Computed values

polar o-ZrO2 with 3.12% of the cations replaced by Mg and 1.56% of the O sites left vacant as compensation, cell and ions relaxed to zero stress, single Zr31MgO63 SQS cell | DFT (PBEsol) (remark: not checked against measurements) | theoretical energy gap (counting any defect levels) 3.6 eV
an isolated pair of neutral Ni and Lu atoms, lowest electronic state found, head-on collision, by centre-of-mass energy | scalar-relativistic MP2 (remark: not checked against measurements; less sure, as one determinant describes the pair poorly) | minimum approach distance at an energy of 100 eV 1.041 Å
NaCl-type GaN with Nd substituting 4.17% of the cations, cell and ions relaxed to zero stress, single Ga46Nd2N48 SQS cell | r2SCAN+rVV10 | average Bader charge per Ga atom 1.73 e | average Bader charge per Nd atom 1.94 e | average Bader charge per N atom -1.74 e
fluorinated monoclinic ZrO2 (001) surface with 7.5 F in bridging sites per nm², after 3.7 HF per nm² adsorbed, 1.07 nm² supercell | r2SCAN+rVV10 | n_bb,broken per simulation cell 0.0